DFT results

Within r2SCAN+U, BaCu2Ge2O7 [Pnma] is found to have a heat of formation of -1.85 eV/atom.
Cd1 Cl6 Cs1 Mn1 [C2, no. 5] was studied in r2SCAN+U+rVV10, where its heat of formation equals -1.52 eV/atom.
Ru1 V1 [P2/m, no. 10] was studied in r2SCAN meta-GGA, where its heat of formation equals -0.32 eV/atom.
Within r2SCAN meta-GGA, Al1 Ta4 W3 [Pmmm, no. 47] is found to have a heat of formation of -0.14 eV/atom.
KCr(CO3)2 [R-3] was studied in r2SCAN+U, where its heat of formation equals -1.92 eV/atom.
LiAlF4 [C2/c] was studied in r2SCAN meta-GGA, where its heat of formation equals -3.64 eV/atom.
Within r2SCAN meta-GGA, Au8 Ti1 Zn2 [C2/m, no. 12] is found to have a heat of formation of -0.21 eV/atom.
Within r2SCAN meta-GGA, Sr2RhAg [P21/m] is found to have a heat of formation of -0.24 eV/atom.
Cu2PdSiTe4 [I-42m] was studied in r2SCAN+rVV10, where its heat of formation equals -0.10 eV/atom.
F3 Pd1 Tl1 [Pm-3m, no. 221] was studied in r2SCAN meta-GGA, where its heat of formation equals -1.68 eV/atom.
Within r2SCAN+U, Ce1 Ni1 O8 V2 [P-3m1, no. 164] is found to have a heat of formation of -2.41 eV/atom.
Within r2SCAN+U+rVV10, (NH3OH)2TiF6·2H2O [P21/c] is found to have a heat of formation of -1.49 eV/atom.
CsGdCu2P2 [P-3m1] was studied in r2SCAN meta-GGA, where its heat of formation equals -0.82 eV/atom.
Within r2SCAN+rVV10, KTlPb2Cl8 [P2/m] is found to have a heat of formation of -1.38 eV/atom.
Within r2SCAN+U, CuPdRh2O6 [Cmmm] is found to have a heat of formation of -0.86 eV/atom.
Within r2SCAN meta-GGA, Au4 Cu1 Sc1 Zn2 [R-3m, no. 166] is found to have a heat of formation of -0.38 eV/atom.
Within r2SCAN meta-GGA, Ga6 Ir5 Ni1 [P2/m, no. 10] is found to have a heat of formation of -0.41 eV/atom.
Ag3 Bi3 Se8 Zr1 [R-3m, no. 166] was studied in r2SCAN+rVV10, where its heat of formation equals -0.55 eV/atom.
Within r2SCAN+rVV10, Bi1 Ga1 Ge2 [I-42d, no. 122] is found to have a heat of formation of 0.11 eV/atom.
As1 Cl6 K2 Na1 [R-3, no. 148] was studied in r2SCAN+rVV10, where its heat of formation equals -1.69 eV/atom.
Within r2SCAN+U, Ge1 Mg1 Ni1 O4 [Imma, no. 74] is found to have a heat of formation of -2.08 eV/atom.
Within r2SCAN meta-GGA, Al2 Mg1 O4 [Cm, no. 8] is found to have a heat of formation of -3.23 eV/atom. Experimentally, Al2 Mg1 O4 (spinel, Fd-3m) has a formation enthalpy of -552.8 kcal/mol (298 K).
Sr2NbVO6 [I4/m] was studied in r2SCAN+U, where its heat of formation equals -3.18 eV/atom.
Within r2SCAN meta-GGA, Mn2 Ni15 Sc2 [R-3m, no. 166] is found to have a heat of formation of -0.20 eV/atom.